Simulation summary

compound  system  functional  remark  result
a-Al40O60  Al-site Ga (Ga_Al), site-averaged  HSE06 hybrid DFT  this method failed its lab check; a learned potential made the glass  (+1/0) donor level above the valence band 0.48 eV; donor ionization energy (+1/0) 4.99 eV; (-1/-2) double acceptor level above the valence band 4.19 eV; (-1/-2) double acceptor level below the conduction band 1.27 eV; (0/-2) transition level above the valence band 4.89 eV; (0/-2) transition level below the conduction band 0.57 eV
amorphous HfAl2O5  C on Al's site, mean over sites  HSE06 hybrid DFT  this method failed its lab check; a learned potential made the glass  (+1/0) donor level above the valence band 4.61 eV; donor ionization energy (+1/0) 1.12 eV; acceptor ionization energy (0/-1) 3.13 eV; (0/-1) acceptor level below the conduction band 2.60 eV; (+1/-1) transition level above the valence band 3.87 eV; (+1/-1) transition level below the conduction band 1.86 eV